First-principles data

Formula & Space group & System & Theory & Result \\
\hline
C$_3$H$_6$N$_8$O$_6$ & #2 & at 1 GPa & HSE06+D3(BJ) & theoretical smallest direct gap 3.258 eV \\
epsilon-TeI$_4$ & - & under biaxial strain of -2.4% in the (001) plane & rev-vdW-DF2 & theoretical smallest direct gap 1.294 eV \\
Sr$_3$Sb$_2$O$_8$ & #166 & under biaxial strain of -1% in the (0001) plane & r2SCAN & theoretical smallest direct gap 3.362 eV \\
MgZn4STe4 & I-4m2 & - & vdW-DF-C09 & theoretical smallest direct gap 1.355 eV \\
BaCF & C2/m & +1.5% shear strain between [100] and [010] & PBEsol & theoretical smallest direct gap 3.327 eV \\
BaCaMo$_2$O$_8$ & #82 & - & HSE06 & theoretical smallest direct gap 5.143 eV; median energy of the optical transitions 9.328 eV \\
SiHCl$_3$ & #173 & at 2 GPa & DD-r2SCANH+SOC & theoretical smallest direct gap 9.602 eV \\
C$_6$H$_{10}$N$_4$O & #2 & at 0.5 GPa & HSE06+D3 & theoretical smallest direct gap 5.164 eV \\